Simulation summary

Formula & System & Theory & Remark & Result \\
\hline
amorphous SiO2 with 4.1 OH per nm² & reaction O-H* + Mo(MeCp)(CO)2(NO) → O-Mo(CO)2(NO)* + MeCpH (Mo(MeCp)(CO)2(NO) = dicarbonyl(methylcyclopentadienyl)(nitrosyl)molybdenum), 1.45 nm² cell, gas at 10 Pa & transition-state theory on optB88-vdW//r²SCAN+rVV10 & r2SCAN+rVV10 missed its lab check on sticking probabilities; one patch of a glass that a learned potential made; the slab has a lower form & Arrhenius activation energy referenced to the adsorbed state at 250 °C 1.81 eV; log10 of the first-order rate constant for reaction of the adsorbed species, in s⁻¹, at 250 °C -3.2; log10 of the backward rate constant (s⁻¹) at 250 °C 2.9; log10 of the reaction probability per impingement at T = 250 °C -9.9 \\
pristine W(110) & reaction Ru(tmm)(CO)3 → C7H5O3Ru* + H* (by C-H scission; Ru(tmm)(CO)3 = tricarbonyl(trimethylenemethane)ruthenium) at a full inhibitor layer of ethanol (bound by EtOH → C2H5O* + ½ H2; 6.7 per nm²), cell footprint 1.48 nm², gas pressure set to 10 Pa & transition-state theory on rev-vdW-DF2//r²SCAN+rVV10 & not checked against measurements; from a constrained structure, not a true saddle; the inhibitors move aside, over an unknown barrier; the top may be a constrained point on the way into the layer; with estimated vibrations & Arrhenius activation energy referenced to the adsorbed state at 250 °C 3.68 eV; log10 of the first-order rate constant for reaction of the adsorbed species, in s⁻¹, at 250 °C -25.6; log10 of the backward rate constant (s⁻¹) at 250 °C -4.9; log10 of the reaction probability per impingement at T = 250 °C -41.0 \\
pristine Ru(0001) & reaction Ru(cymene)(chd) → Ru(cymene)* + chd* (Ru(cymene)(chd) = (1,3-cyclohexadiene)(p-cymene)ruthenium), cell footprint 1.01 nm², gas pressure set to 10 Pa & transition-state theory on rev-vdW-DF2//r²SCAN+rVV10 & this method missed its lab check on sticking probabilities; a higher saddle may lie on the way; crowded by its periodic images; the adsorbed molecule has a nearly broken bond & Arrhenius activation energy referenced to the adsorbed state at 250 °C 0.44 eV; log10 of the first-order rate constant for reaction of the adsorbed species, in s⁻¹, at 250 °C 8.4 \\
amorphous Al2O3 surface with an OH density of 7.2 nm⁻² & reaction O-H* + SiH3(nBu) → O-SiH2(nBu)* + H2 (SiH3(nBu) = butylsilane), cell footprint 1.11 nm², gas pressure set to 10 Pa & transition-state theory on rev-vdW-DF2//r²SCAN+rVV10 & this method missed its lab check on sticking probabilities; a higher saddle may lie on the way; includes a surface proton's move; one patch of a glass that a learned potential made; the slab has a lower form & Arrhenius activation energy referenced to the adsorbed state at 250 °C 0.77 eV; log10 of the first-order rate constant for reaction of the adsorbed species, in s⁻¹, at 250 °C 3.6 \\
amorphous Si3N4 surface with 4.3 NH2 nm⁻² and 4.3 NH nm⁻² & reaction N-H* + HfCl4 → N-HfCl3* + HCl at a full inhibitor layer of benzoic acid (bound by PhCOOH + NH2* → C7H5O2* + NH3; 4.3 per nm²), less one molecule per cell,, cell footprint 1.16 nm², gas pressure set to 10 Pa & transition-state theory on r²SCAN+rVV10 & not checked against measurements; its edge-sharing tetrahedra may be unusually reactive; one patch of a glass that a learned potential made; the slab has a lower form; with estimated vibrations & Arrhenius activation energy referenced to the adsorbed state at 250 °C 1.54 eV; log10 of the frequency factor for reaction of the adsorbed molecule in s⁻¹ at 250 °C 10.8; log10 of the first-order rate constant for reaction of the adsorbed species, in s⁻¹, at 250 °C -4.1; log10 of the backward rate constant (s⁻¹) at 250 °C 11.1; log10 of the reaction probability per impingement at T = 250 °C -15.8 \\
amorphous HfO2 surface with an OH density of 6.7 nm⁻² & reaction [C5H13O2Si]* + HfCp(NMe2)3 → NMe2* + [C5H13O2Si]Hf(C5H5)(NMe2)2* (HfCp(NMe2)3 = (cyclopentadienyl)tris(dimethylamido)hafnium) at a full inhibitor layer of trimethoxy(propyl)silane (bound by Si(nPr)(OMe)3 + H* → SiC5H13O2* + CH4O; 2.5 per nm²), cell footprint 1.19 nm², gas pressure set to 10 Pa & transition-state theory on rev-vdW-DF2//r²SCAN+rVV10 & not checked against measurements; from a constrained structure, not a true saddle; one patch of a glass that a learned potential made; with estimated vibrations & Arrhenius activation energy referenced to the adsorbed state at 250 °C 3.25 eV; log10 of the first-order rate constant for reaction of the adsorbed species, in s⁻¹, at 250 °C -23.2; log10 of the reaction probability per impingement at T = 250 °C -37.5 \\